Calculated properties

We ran r²SCAN on In7N3As3Sb in Imm2 (under uniaxial strain of -1.6% in the [001] direction) (remark: without LO-TO splitting) and found that its top zone-centre optical mode is 486 cm-1.